First-principles data

CdZnTe2 [I-42d] | DFT-HSE06 | computed band gap: 1.88 eV
Cs3SbS3 [#198] | DFT-HSE06 | computed band gap: 3.53 eV
lithium silver gallium telluride (LiAgGa2Te4) [#82] | DD-RSH-CAM with spin-orbit coupling | computed band gap: 2.02 eV
Cu2BeSnSe4 [I-4] | DD-RSH-CAM with spin-orbit coupling | computed band gap: 1.43 eV